Calculations on the gas-phase reaction HfCpCl3 + cyclo[CH2SiH2CH2SiH2] → Hf(CH2SiH2CH2SiH2(cyclo[CHCHCHCHCH]))Cl3 (second reactant: a molecular model of a carbosilane ring of two Si; surface modeled: a low-k organosilicate) with ωB97M-V//ωB97X-D3(BJ) (remark: not checked against measurements; another of the model's groups binds in the highest saddle, which may lie too low) yield an activation enthalpy at 298 K (from separated reactants, singlet path) of 211.6 kJ/mol. Calculations on gaseous ReO3Me (name: methyltrioxorhenium) with ωB97M-V//ωB97X-D3(BJ) yield a O 2p share of the orbital emptied by vertical ionization of 98 % and a root-mean-square radius of the orbital emptied by vertical ionization of 1.6 Å. With rev-vdW-DF2, we obtain for bond scission in CH3CH2CH2C* yielding CH3CH2CHC* + H* on Si-terminated TiSi(210) (axes chosen so that b < c < a) (remark: not checked against measurements) a reaction energy (each species adsorbed separately) of 0.26 eV. Calculations on the elementary step Si2* → 2Si* on the Ru(0001) surface with harmonic transition-state theory on RPBE//rev-vdW-DF2 yield a log10 of the backward rate constant in s⁻¹ (300 °C, per site at unit coverages) of 9.6. Calculations on SiH3N(CH3)2* → N(CH3)2* + SiH3* on Si-terminated tetragonal WSi2(112) with rev-vdW-DF2 (remark: this method missed its lab check) yield an activation barrier from the adsorbed reactant of 0.61 eV and an energy of the transition state relative to the gas-phase reactant of -0.71 eV. Calculations on the gas-phase dissociative ionization e⁻ + TiMe → Ti + CH3⁺ + 2 e⁻ with ωB97M-V//ωB97X-D3(BJ) (remark: not checked against measurements; a ground state's spin is unsure) yield a thermochemical threshold energy at 0 K of 11.84 eV. Calculations on the gas-phase dissociative electron attachment e⁻ + Mg(OMe)2 → Mg(OMe)⁻ + OCH3 with PBE0-D3(BJ)//ωB97X-D3(BJ) (remark: not checked against measurements) yield a thermochemical threshold energy at 0 K of 2.58 eV. With ωB97M-V//ωB97X-D3(BJ), we obtain for removal of one neutral iodine atom from TaO2I⁺ in vacuum to leave TaO2⁺ (remark: not checked against measurements) a dissociation energy at 0 K of 1.96 eV. With r2SCAN+rVV10 on rescaled rev-vdW-DF2 geometries, we obtain for interstitial Si in the subsurface of Al/Sc-terminated Al3Sc(111) (1.1 Si atoms/nm², lowest-energy site within 2.15 Å below the surface) (remark: the same calculation in rev-vdW-DF2 missed its lab check on pure metals; metastable, as a structure with a displaced host atom lies lower) an absorption energy (Si taken from solid Si, negative if exothermic) of 0.57 eV and an energy relative to Si on the surface of 0.98 eV. Calculations on the gas-phase dissociative electron attachment e⁻ + GeCl4(NMe3) → GeCl3(NMe3) + Cl⁻ with r2SCAN-D4//ωB97X-D3(BJ) (remark: not checked against measurements) yield a thermochemical threshold energy at 0 K of -0.46 eV. Calculations on PH2(a) → PH(a) + H(a) on CoSi(100)-Co/Si with rev-vdW-DF2 (remark: this method missed its lab check) yield an activation barrier from the adsorbed reactant of 0.32 eV. Calculations on gaseous BH2N(C(CH3)(NCH(CH3)2))(CH(CH3)2) (10 Pa in 100 Pa of N2) with unimolecular rate theory on ωB97M(2)//PBE0-D3(BJ) (remark: the same calculation in ωB97M-V missed its lab check on main-group rates; faster routes may be missing) yield a log10 of an upper bound on the total one-step unimolecular decomposition rate in s⁻¹ (100 °C) of -14.5, a log10 of an upper bound on the total one-step unimolecular decomposition rate in s⁻¹ (200 °C) of -7.5, a log10 of an upper bound on the total one-step unimolecular decomposition rate in s⁻¹ (300 °C) of -3.0, a log10 of an upper bound on the total one-step unimolecular decomposition rate in s⁻¹ (400 °C) of 0.2 and a temperature at which an upper bound on the total one-step unimolecular decomposition rate reaches 0.01 s⁻¹ of 325 °C. With harmonic transition-state theory on RPBE//rev-vdW-DF2, we obtain for the reaction SiH4* → SiH3* + H* on Si-terminated C54-TiSi2(111) precovered with 8.8 Br per nm² (1.36 nm² cell) (remark: the layer has a lower arrangement that the search missed; the barrier may be too high, as the path starts above the reactants' lowest state; the surface itself rearranges; counts from the reactant's rearranged layer; the top may be too high, as its layer is in a higher form than the reactant's; the search may have missed a lower arrangement of the layer; may include a further rebuilding of the surface; the layer is metastable) a log10 of the reaction probability per collision from the gas (300 °C, if the layer doesn't block it) of -23.4. With ωB97X-D3(BJ), we obtain for the product complex of the gas-phase protolysis CoCp2 + HI → CoCpI + CpH (doublet) an entropy at 298 K and 1 bar relative to the separated reactants of -135.6 J/(mol K), a total Hirshfeld charge on the first reactant's atoms of 0.23 e and a net spin population on the first reactant's atoms of 0.99. Calculations on an isolated pair of neutral H and C atoms (lowest electronic state found, positive if the C end is positive) with scalar-relativistic r2SCAN yield a dipole moment (0.6 Å apart) of -0.20 D, a dipole moment (0.7 Å apart) of -0.28 D, a dipole moment (0.8 Å apart) of -0.36 D and a dipole moment (0.9 Å apart) of -1.81 D. With optB88-vdW//r2SCAN+rVV10, we obtain for an inhibitor layer of phenol (bound by phenol → C6H5O* + H*, opening a bond of the surface) on a-Si3N4 with 4.3 NH2/nm² and 4.3 NH/nm² (1.16 nm² of surface per supercell) (remark: r2SCAN+rVV10 missed its lab check on layers' densities and losses; one patch of a glass that a learned potential made; sensitive to the site; the slab has a lower form) a reaction energy per added molecule (from 0 to 0.9 per nm²) of -1.81 eV, a reaction energy per added molecule (from 0.9 to 1.7 per nm²) of -1.89 eV and a reaction energy per added molecule (from 1.7 to 2.6 per nm²) of -1.22 eV. With HSE06//r2SCAN+rVV10, we obtain for the reaction F(g) → F(surface) on F-covered Ge(100) at 12.5 F atoms/nm², starting from the clean p(2×2) buckled-dimer surface (periodic surface cell, 1.28 nm² in area) (remark: r2SCAN+rVV10 missed its lab check on metals; a rebuilt layer, which a real surface needn't reach) a mean reaction energy (from zero up to this coverage) of -4.20 eV. With DFT (PBEsol), we obtain for P migration by the vacancy mechanism in fluorite-type CoSi2 [Fm-3m] (path: the lowest for long-range travel, on Si's site, paired with a vacancy of Si) (remark: not checked against measurements) a migration barrier of 2.07 eV, a migration volume (positive if pressure raises the barrier) of 3.2 Å³, a slope of the migration barrier with tensile biaxial strain in the (001) plane (minimum over orientations) of -186 meV/%, a slope of the migration barrier with tensile biaxial strain in the (001) plane (maximum over orientations) of 48 meV/%, a slope of the migration barrier with tensile strain under uniaxial stress along [100] (minimum over orientations) of -58 meV/% and a slope of the migration barrier with tensile strain under uniaxial stress along [100] (maximum over orientations) of 88 meV/%. With a collision-limit estimate on PBE0-D3(BJ), we obtain for the gas-phase reaction Ir(allyl)(chd) → Ir(chd) + allyl (chd: 1,3-cyclohexadiene) (remark: not checked against measurements) a log10 of an upper bound on the high-pressure rate constant in s⁻¹ (200 °C) of -23.8, a log10 of an upper bound on the high-pressure rate constant in s⁻¹ (300 °C) of -16.1 and a log10 of an upper bound on the high-pressure rate constant in s⁻¹ (400 °C) of -10.8. With PBE0-D3(BJ)//ωB97X-D3(BJ), we obtain for the gas-phase dissociative ionization e⁻ + AsCl2(NEt2) → AsCl2⁺ + NEt2 + 2 e⁻ (remark: not checked against measurements) a thermochemical threshold energy at 0 K of 11.10 eV. With LAK on r2SCAN geometries, we obtain for an O atom (bonded to 3 In and 1 Zn at 1.93 to 2.30 Å) in amorphous oxide of In and Zn in the atomic ratio 1:1 (defect-free quenched configuration #1) (remark: such values missed their lab check; a learned potential made the glass) a quadrupole coupling C_Q of ¹⁷O of -2.34 MHz. With RPBE//r2SCAN+rVV10, we obtain for the etch step (*Ge)(*GeH)(*Si)SiH + H2O(g) → (*Ge)(*GeH)(*Si)Si(OH) + H2(g) (H2O replacing H) on Si0.5Ge0.5(100)-(2×1), with one H on each dimer atom (starting geometry around one Si atom: bonds of 1.49 Å (Si-H), 2.36 Å (Si-Si), 2.40 and 2.45 Å (Si-Ge), in a cell of 1.22 nm²) (remark: not checked against measurements; one random arrangement of the alloy) an adsorption energy before reaction (negative if bound) of 0.12 eV, a reaction energy (from the separated reactants to the separated products) of -0.41 eV, a reaction energy (from the separated reactants to the adsorbed products, before desorption) of -0.36 eV and a desorption energy of the gaseous product of -0.05 eV. With CCSD(T)//PBE0-D3(BJ), we obtain for the gas-phase reaction Rh(OAc)3 + H2 → RhH(OAc)2 + AcOH (remark: not checked against measurements) a reaction enthalpy at 298 K of 18.0 kJ/mol. Calculations on Si3H8 on tetragonal MoSi2(112) with Si termination with rev-vdW-DF2 yield a Si-H bond length within the adsorbate of 1.50 Å and a Si-Si bond length within the adsorbate of 2.35 Å.